DFT results

Compound & Symmetry & Case & expt. & Functional & Remark & Result \\
\hline
Ru$_2$YSb$_2$ & #139 & - & - & PET-OMat-S (machine-learned potential) & - & C44 20.73 GPa; VRH Poisson's ratio 0.377; polycrystalline longitudinal elastic wave velocity v$_l$ 4.301 km s⁻¹; isotropic aggregate V$_S$ 1.909 km s⁻¹; Debye temperature from elastic constants 231.4 K \\
ordered Cs$_{1.5}$Rb$_{0.5}$CuP & #6 & - & - & hybrid DFT (HSE06) & - & calculated VBM–CBM gap 1.58 eV \\
Al$_4$Ni$_3$Ru & #123 & - & - & MACE-MPA-0 (machine-learned potential) & - & volume per atom 12.5 Å3/atom \\
CaSiN$_2$ & #122 & - & CaSiN2 (orthorhombic, Pbca): optical gap 4.16 eV (powder, diffuse reflection spectrum) & DFT (r2SCAN) & - & calculated minimum direct energy gap 4.686 eV \\
Pt$_4$W & #87 & - & - & hybrid DFT (HSE06) & - & volume per atom 15.1 Å3/atom \\
ordered Sc$_{0.25}$In$_{0.5}$Al$_{0.25}$N & #82 & - & - & DFT-PBEsol & - & low-frequency dielectric constant 11.6 \\
fluorite-type PtSn2 & Fm-3m & - & - & hybrid DFT (HSE06) & - & near-Fermi-level density of states (DOS, window half-width ≈ 0.2 eV) 0.267 states/eV per atom; average v$_F$ 10.68 10⁵ m/s \\
Cd2Fe3Si & R-3m & +2.4% biaxial strain in the (0001) plane, other dimensions held & - & SevenNet-0 (machine-learned potential) & without LO-TO splitting & top zone-centre optical mode 372 cm-1 \\
Zr4CdGa & I422 & - & - & OFR2 & - & near-Fermi-level density of states (DOS, window half-width ≈ 0.2 eV) 1.144 states/eV per atom \\
β-CdAg$_2$I$_4$ & #121 & (100)-plane biaxial strain: -2.4% & - & hybrid DFT (HSE06) & - & lowest optical phonon frequency at Γ (imaginary shown as negative) 29.08 cm-1 \\
SnPbMg$_2$S$_4$ & #10 & - & - & DFT-PBEsol & doubtful & direction-averaged optical dielectric constant 9.669; lattice thermal conductivity at 300 K, averaged over x, y and z 1.880 W/(m K); average lattice thermal conductivity of the isotopically pure crystal at 300 K 1.886 W/(m K); directionally averaged long-wavelength refractive index 3.110 \\
NbHfSi$_2$C$_4$ & #156 & (0001)-plane biaxial strain: -0.75% & - & DFT-PBEsol & without LO-TO splitting & top zone-centre optical mode 807 cm-1 \\